First-principles data

* InGaZnO4 in a low-density amorphous state at 4.75 g/cm³, O atom (bonded to 3 In at 2.04 to 2.13 Å) (the lower in coupling of 2 such), defect-free, quenched sample 4: HSE06 on r2SCAN geometries (remark: such values missed their lab check; a learned potential made the glass; the sign means little, as η is near 1) ¹⁷O C_Q 3.60 MHz